{"formula": "0.25 ML O(fcc)/Ir(111)-(2×2)", "case": "C atom (in C3H9Si; bonded to 3 H and Si; one of 3 alike) of reacted SiHMe3 (split into C3H9Si (on O) and H (on O)), adsorbate coverage of 0.98 per nm²", "xc": "RPBE ΔSCF on r²SCAN+rVV10 geometries", "remark": "not checked against measurements; other products may be lower", "core-level C 1s binding-energy shift (relative to C bonded to 3 H and Si in gaseous SiHMe3, after adding the adsorbate-free surface's work function) [eV]": -0.82}
{"formula": "gas-phase reaction RuCpEt(CO)2 → RuCp(CO)2 + Et", "xc": "a collision-limit estimate on CCSD(T)//PBE0-D3(BJ)", "remark": "not checked against measurements", "upper-limit estimate of log10(k∞ / s⁻¹) at T = 200 °C": -5.5, "upper-limit estimate of log10(k∞ / s⁻¹) at T = 300 °C": -1.0, "upper-limit estimate of log10(k∞ / s⁻¹) at T = 400 °C": 2.1}
{"formula": "Hf", "sg": "P63/mmc", "case": "interstitial N, under 1 bar of N2, if no compound forms", "xc": "r²SCAN+rVV10 on rescaled r²SCAN geometries", "remark": "the same calculation in r2SCAN missed its lab check on heats of solution; beyond the dilute limit, so only a formal value", "log10 of the nitrogen solubility (atoms per host atom) at 100 °C": 55.8, "log10 of the nitrogen solubility (atoms per host atom) at 400 °C": 28.9, "log10 of the nitrogen solubility (atoms per host atom) at 800 °C": 16.6}
{"formula": "otherwise H-covered Si0.25Ge0.75(001)-2×1", "case": "band of the symmetric Si-H stretch of SiH3 bonded to Si (2 modes per cell) at the reacting site after the step Si2H6(g) → SiH3* + SiH3* (at the two atoms of one dimer (bare Si and bare Si)), 2.5 nm² cell", "xc": "rev-vdW-DF2", "remark": "not checked against measurements; the product may have lower forms", "IIR per cell (E ⊥ surface) [km/mol]": 37}
{"formula": "substitutional C on Si sites at the (114)[1-10] symmetric tilt grain boundary of C11b-WSi2", "case": "areal solute density 1/0.82 nm⁻²", "xc": "DFT (r2SCAN)", "remark": "not checked against measurements", "change in ideal work of separation per segregant atom, Rice-Wang thermodynamic model, segregant remaining at its as-fractured site (negative if embrittling) [eV]": 0.75, "ΔW_sep per unit area, no solute redistribution after cleavage [J m-2]": 0.15, "free-surface segregation energy ΔE_seg^FS in WSi2, relative to the solute on a substitutional bulk site, with the solute where cleavage leaves it (negative = segregation favored) [eV]": -1.78}
{"formula": "gas-phase dissociative electron attachment e⁻ + AsH(iPr) → AsH + iPr⁻", "xc": "ωB97M-V//ωB97X-D3(BJ)", "remark": "not checked against measurements", "thermochemical threshold at 0 K [eV]": 2.58}
{"formula": "fluorinated β-Ga2O3(010), with 2.9 terminal F and 8.7 bridging F per nm²", "case": "etch step *GaF3 + HF(g) → *GaF3-F + H (on 1 O) (HF splitting its H-F bond), cell area 1.37 nm²", "xc": "rev-vdW-DF2//r²SCAN+rVV10", "remark": "not checked against measurements; the surface is metastable, as it has a lower form", "energy barrier from the adsorbed reactants to the transition state [eV]": 1.07, "ΔETS vs. isolated reactants [eV]": -0.10, "back-reaction barrier [eV]": 0.64}
{"formula": "OH-terminated amorphous SiO2 (4.1 OH nm⁻²)", "case": "reaction O-H* + Hf(NO3)4 → O-Hf(NO3)3* + HNO3, surface cell area 1.45 nm²", "xc": "optB88-vdW//r²SCAN+rVV10", "remark": "r2SCAN+rVV10 missed its lab check on barriers; one patch of a glass that a learned potential made; the slab has a lower form", "Ea from the adsorbed state [eV]": 1.18, "saddle-point energy relative to the isolated reactants [eV]": -0.52}